Calculated properties

ωB97M-V//ωB97X-D3(BJ) gives F⁻ formation from gaseous MoHF4 by electron-induced ion-pair dissociation, leaving MoHF3⁺ (remark: not checked against measurements) a thermodynamic threshold energy at 0 K of 10.02 eV.
ωB97M-V//ωB97X-D3(BJ) gives the gas-phase dissociative ionization e⁻ + BMe3(AsH3) → BMe2(AsH3)⁺ + CH3 + 2 e⁻ (remark: not checked against measurements) a thermodynamic threshold energy at 0 K of 9.37 eV.
ωB97M-V//ωB97X-D3(BJ) predicts that the gas-phase ion-pair formation e⁻ + HfCpF3 → HfF3⁺ + Cp⁻ + e⁻ (remark: not checked against measurements) has a thermodynamic threshold energy at 0 K of 10.64 eV.
B2GP-PLYP-D3(BJ)//ωB97X-D3(BJ) predicts that the reaction IrCl3(NH2)(g) + e⁻ → IrCl3⁻(g) + NH2(g) (remark: not checked against measurements; spin-contaminated; a ground state's spin is unsure) has a thermodynamic threshold energy at 0 K of -0.84 eV.